First-principles data

A surface Ti atom (bonded to 5 N, and to O of the adsorbate; level with the adsorbate-free surface's top heavy atom) beside intact adsorbed N2O on bare TiN(100) (coverage 0.86 per nm²) was studied in r²SCAN ΔSCF on r²SCAN+rVV10 geometries (remark: its lab check passed, but had no case like this; at best metastable, as a reacted form is lower), where its E_B(Ti 2p3/2) − E_B(substrate Ti 2p3/2) equals 0.41 eV, its initial-state part of BE(Ti 2p3/2) − BE(substrate Ti 2p3/2) equals 0.55 eV and its final-state (screening) contribution to the Ti 2p3/2 binding energy shift from the substrate line equals -0.14 eV.